| crystal | symmetry | case | theory | remark | result |
|---|---|---|---|---|---|
| the gas-phase dissociation La(NCO)3⁺ → La(NCO)2 + NCO⁺ | - | - | ωB97M-V//ωB97X-D3(BJ) | not checked against measurements | ΔE of dissociation at 0 K 7.24 eV |
| fluorine-passivated Si<sub>0.5</sub>Ge<sub>0.5</sub>(100)-2×1 surface with a single F bonded to every dimer atom | - | etch step (*Ge)(*Si)GeF2 + F2(g) → (*Si)GeF3 + *GeF (F2 breaking the Ge-Ge back bond; once the site has reacted with 1 F2), at the Ge initially bonded to F at 1.72 and 1.78 Å, Si at 2.40 Å and Ge at 2.43 Å, breaking its 2.43 Å bond, 1.22 nm² cell | HSE06-D3(BJ)//r2SCAN+rVV10 | its k-points omit Γ, so the gap may be too wide; one random arrangement of the alloy | calculated thin-slab energy gap before the reaction step, taking surface states into account 1.91 eV; energy of the highest occupied state of the initial slab, referenced to vacuum -7.39 eV; E<sub>LUMO</sub> (slab, before reaction, vs. vacuum) -5.48 eV; calculated band gap E<sub>g</sub> of the thin slab after reaction (surface states included, any gas-phase product removed) 2.07 eV; vacuum-aligned highest occupied level of the product slab, free of gaseous products -7.64 eV; lowest unoccupied energy level of the slab relative to vacuum after the reaction step and removal of any gaseous product -5.57 eV |
| a-In-Ga-O (cation ratio In:Ga = 3:1) | - | O atom (bonded to 4 In; 2.93 Å from the defect) at interstitial H (charge -1; as H on metal; nearest metals In at 1.8 Å, In at 1.9 Å, In at 3.0 Å, In at 3.1 Å and In at 3.1 Å) | HSE06 on r2SCAN geometries | such values missed their lab check; a learned potential made the glass; usually not the lowest form at this charge | C_Q (e²qQ/h) of ¹⁷O -1.96 MHz |
| hydroxylated (-111) surface of monoclinic HfO<sub>2</sub> with 2.3 terminal OH/nm² and 2.3 bridging OH/nm² | - | loss peak (mostly the O-H stretch of OH bonded to Hf) in the infrared difference spectrum (after less before, reacting groups only, field normal to the surface, 20 cm-1 line width) of the step O-H* + AlMe3 → O-AlMe2* + CH4, supercell cross-section 1.3 nm² | r2SCAN+rVV10 | not checked against measurements; the product may have lower forms | infrared (IR) absorption intensity lost per simulation cell, as for one line of the same height 13 km/mol |
| unsupported 6-cation-layer (100) slab cleaved from ferroelectric o-Hf<sub>0.5</sub>Zr<sub>0.5</sub>O<sub>2</sub> (Pca21) | - | polarization along the c axis, alternating Hf/Zr layers, coverage of 4 H<sub>2</sub>O per 26 Å² on each surface | r2SCAN+rVV10 | this method missed its lab check; the bare film is only metastable | ΔE per adsorbed H<sub>2</sub>O with respect to the clean film (negative when adsorption is favored) -1.176 eV |
| isolated ZnO(0001) slab of 6 cation planes built from the P6_3mc wurtzite phase | - | 2×2 surface unit cell (36 Å²) with 4 each of OH⁻ and H⁺ adsorbed on the positive and negative sides, respectively | r2SCAN+rVV10 | not checked against measurements; unsure, as the film's gap is nearly or fully closed in r2SCAN+rVV10; without spin, though a triplet is lower in r2SCAN+rVV10; some molecules are loosely bound and turn easily; sensitive to the arrangement of H | electron potential energy in vacuum outside the positive polar surface minus that outside the negative one -0.05 eV |
| 4H-SiC | P6<sub>3</sub>mc | Sc-P pair (Sc<sub>Si</sub>–P<sub>Si</sub>), 4H polytype, charge +1, spin 1/2, on the quasi-cubic site of Si and the quasi-cubic site of Si, about C1 symmetry, nucleus: Si with 4 C at 1.87 to 1.88 Å, 1.87 Å from the atom with the most spin | DD-PBE0 on HSE06 geometries | - | site spin magnetisation (Voronoi-cell integration) 0.002 electrons |
| TiAl | P4/mmm | L10 structure, in shear on (001) along [110], other stresses relaxed | DFT-r2SCAN | run without spin, though a magnetic state lies lower at the highest stress | separation of the titanium–aluminum neighbours most extended by the load when sheared to 0% strain 2.842 Å; separation of the titanium–aluminum neighbours most extended by the load when sheared to 1.4% strain 2.856 Å; separation of the titanium–aluminum neighbours most extended by the load when sheared to 3.5% strain 2.880 Å; separation of the titanium–aluminum neighbours most extended by the load when sheared to 7% strain 2.924 Å; separation of the titanium–aluminum neighbours most extended by the load when sheared to 10.5% strain 2.972 Å; separation of the titanium–aluminum neighbours most extended by the load when sheared to 14% strain 3.024 Å |
| F_O in amorphous In-Ga-Zn-O (In:Ga:Zn = 1:3:6) | - | averaged over 6 defect sites whose anion is coordinated to 1 Ga and 2 Zn, electron chemical potential at the CBM, atomic reservoirs ½F<sub>2</sub> and ½O<sub>2</sub> | DFT-HSE06 | a learned potential made the glass; not checked against measurements | formation energy of the defect in the +1 charge state -0.45 eV |
| reaction Si2H6* + Cl* → SiH3SiH2* + HCl* on Ni-terminated δ-Ni2Si(100) (axes b < a < c) precovered with 5.7 Cl per nm² | - | cell cross-section 1.05 nm^2 | harmonic transition-state theory on rev-vdW-DF2 | this method missed its lab check on clean surfaces' barriers; the layer rearranges into a higher form than its reference, and a lower one may exist; it may split as it lands | log10 of the forward rate coefficient in s⁻¹ per surface site at 200 °C, for unit coverages of the reactants -1.7; log10 of the forward rate coefficient in s⁻¹ per surface site at 300 °C, for unit coverages of the reactants 0.9; log10 of the forward rate coefficient in s⁻¹ per surface site at 400 °C, for unit coverages of the reactants 2.8 |
| interstitial carbon just below the Ni/Si-terminated (010) surface of NiSi | - | in the b < a < c setting, C surface density 1.7 atoms/nm², most stable site at depth d, 2.15 Å ≤ d ≤ 4.3 Å | rev-vdW-DF2 | metastable, as a structure with a displaced host atom lies lower | largest atomic displacement in the host lattice 0.67 Å; deformation energy E<sub>def</sub> of the host lattice 1.11 eV |
| gas-phase proton-transfer reaction NbCl<sub>5</sub> + HBr → NbBrCl<sub>4</sub> + HCl | - | - | transition-state theory with Eckart tunneling on CCSD(T)//ωB97X-D3(BJ) | the same calculation in ωB97M-V missed its lab check on rates; its basis overbinds saddles with such heavy atoms, so the barrier is probably too low | log₁₀ of the rate coefficient in cm³ molecule⁻¹ s⁻¹ at 100 °C in the high-pressure limit -16.1; log₁₀ of the rate coefficient in cm³ molecule⁻¹ s⁻¹ at 200 °C in the high-pressure limit -15.5; log₁₀ of the rate coefficient in cm³ molecule⁻¹ s⁻¹ at 300 °C in the high-pressure limit -15.0; log₁₀ of the rate coefficient in cm³ molecule⁻¹ s⁻¹ at 400 °C in the high-pressure limit -14.6 |
| In<sub>2</sub>O<sub>3</sub> in the amorphous state | - | In atom (bonded to 5 O; to 6 O without the defect; 2.55 Å from the defect) at an O vacancy holding one H (charge +1; as H on metal; the missing O was bonded to 4 In; nearest metals In at 2.2 Å, In at 2.3 Å, In at 2.3 Å, In at 2.6 Å and In at 3.9 Å) | DFT-r2SCAN | not checked against measurements; a learned potential made the glass; without the cell's charged background, about 0.2 eV higher per unit of positive charge; with the core hole its sign may differ | initial-state In 1s core-level shift (CLS) from the mean In binding energy in the defect-free film 0.49 eV; initial-state contribution to the In 1s binding energy shift, referenced to the same atom with no defect present 0.29 eV |
| a shorted capacitor of wurtzite Al0.86B0.14N (0001) between V-ended VN(111) electrodes | - | 8 cation planes thick, ordered alloy with zigzag chains of the rarer cation, rock-salt VN strained to fit the film, single domain | r2SCAN+rVV10 | not checked against measurements; an interface reacted | film-center-to-bulk ratio of out-of-plane polarization 101 % |
| Nb substituted for one Mo atom 4.6 Å beneath the Mo/Si-terminated tetragonal MoSi<sub>2</sub>(110) surface | - | - | rev-vdW-DF2 | - | h_Nb above the clean-surface top atomic plane -4.54 Å; Nb displacement from the ideal lattice site 0.02 Å; closest niobium–silicon contact distance 2.63 Å; Bader charge of the niobium atom 0.70 e; largest atomic displacement in the host lattice 0.05 Å |
| a-InGaZnO<sub>4</sub> (cooling rate 3 K/ps) | - | Ga atom (bonded to 4 O; 3.85 Å from the defect) at an O vacancy (charge +2; the missing O was bonded to 1 In and 1 Ga; nearest metals In at 2.3 Å, Zn at 2.9 Å, Ga at 3.1 Å, In at 3.2 Å and In at 3.3 Å) | LAK on r2SCAN geometries | such values missed their lab check; a learned potential made the glass; includes a lasting rearrangement of the glass | ⁷¹Ga C_Q -20.7 MHz |
| ZrS<sub>2</sub>-supported PtSSe layer (Se-Pt-S bottom to top) in AbC BcA registry | - | stacking written from the bottom layer up, anion sites capitalized, lattice mismatch fully accommodated by strain | optB86b-vdW | not checked against measurements; sensitive to the choice of valence shells | relative stacking energy (AbC AbC taken as zero) 24.85 meV per unit cell; van der Waals gap (distance between facing atomic planes) 3.070 Å |
| H at an interstitial site in amorphous Sn-Zn oxide (Sn:Zn = 1:1 at. ratio) | - | S4 (155-atom structural model) | HISS + transition-state theory with r2SCAN prefactors | a learned potential made the glass; the activation energy is too high, to judge by measurements on In-Ga-Zn oxides | log10 D (cm²/s) at 200 °C, E<sub>F</sub> at the CBM, with trapping in charge state -1 -15.9 |
| cyclo[C(CH2CH2)CHCHCHCH] adsorbed on Ir(100) | - | - | rev-vdW-DF2 | - | shortest C–Ir bond length between adsorbate and surface 2.12 Å; longest intra-adsorbate C-C bond length 1.52 Å |
| adsorbate-free Pt(111) surface | - | ordered monolayer of the carboxylic acid C3H6O2 (R-COOH → RCOO* + ½ H2, R = ethyl), 4.28 molecules/nm², 2 per cell | rev-vdW-DF2 | this kind of calculation missed its lab check; such changes were mostly too negative | work function difference (coated minus uncoated) -2.03 eV |
| alpha-GeSe | Pnma | Ag on Ge's site, with chemical potentials relative to the elements of 0 eV for Ag and 0 eV for Ge | r2SCAN+rVV10 with HSE06 band edges | not checked against measurements | formation energy in the -1 charge state with the Fermi level at the valence band maximum 1.02 eV; formation energy in the -2 charge state with the Fermi level at the valence band maximum 2.51 eV |
| a C dangling bond (backed by three Si) with added Cl near the interface of Al2O3 on 4H-SiC(0001) | - | 1.1 Å into the 4H-SiC from interface 2, the C face, (000-1), of 4H-SiC against Al2O3 | DFT-r2SCAN | one site in one model; a lower structure may be missing; the passivant doesn't stay bonded at the defect; the defect moves or rebonds away from this site; its depth differs with its charge; the same calculation in HSE06 missed its lab check | ε(-1/-2) − E<sub>VBM</sub>, 4H-SiC 1.24 eV |
| monoclinic ZrO2 | P21/c | Y on Zr's site, net spin 1 μB at charge 0 and 0 μB at charge -1 | HISS | the same atoms are lower as another defect; the host also self-traps holes; from an extrapolated curve; such barriers missed their lab check, and real ones can be far lower | classical hole-capture energy barrier from the crossing of the configuration-coordinate curves, initial charge -1 0.02 eV; Marcus barrier for hole capture in charge state -1 0.02 eV |
| aqueous-phase reaction of HF plus H<sub>3</sub>O⁺ with the gallium silicate model cluster Ga(OH)<sub>2</sub>(H<sub>2</sub>O)–OSi(OH)<sub>3</sub> that breaks the Ga–O bond | - | route starting with metal binding of the new group, in 1 M pre-associated etchant with 3 extra explicit solvent waters | PBE0-D3(BJ)/SMD//B3LYP-D4 | this method missed its lab check; includes the metal's uptake of water; the metal may hold too few waters; forms with a further bridge, which can be much lower, were left out | Gibbs energy ΔG of the post-reactive complex relative to the reactants at infinite separation (25 °C) -30.0 kJ/mol |